At the DFT-r2SCAN level, BaTiFeAs2 (#67) shows a formation enthalpy of -0.90 eV atom⁻¹.